clean Rh(111) surface, surface Rh atom (bonded to H and 9 Rh, and to C of the adsorbate; 0.1 Å above the adsorbate-free surface's top heavy atom) beside reacted AlMe2Cl (split into CH3AlCl (on Rh) and CH3 (on Rh)), adsorbed at a surface density of 1.01 × 10¹⁴ per cm² / r2SCAN on r2SCAN+rVV10 geometries (remark: other products may be lower) / ground-state Bader charge of Rh: 0.03 e / atoms-in-molecules (AIM) charge on Rh with the core vacancy present and its charge counted: -0.08 e